| compound | symmetry | functional | result |
|---|---|---|---|
| Li3AgBi4Zr2O8Se4 | C222 | r2SCAN | mean distance from Ag to its 8 nearest neighbours 2.660 Å |
| Ni4Au2CuAgPb8 | C2/m | r2SCAN | mean distance from Ag to its 8 nearest neighbours 2.856 Å; mean distance from Cu to its 8 nearest neighbours 2.774 Å |
| Zr2CuAg3Si4 | C222 | r2SCAN | mean distance from Ag to its 8 nearest neighbours 2.634 Å |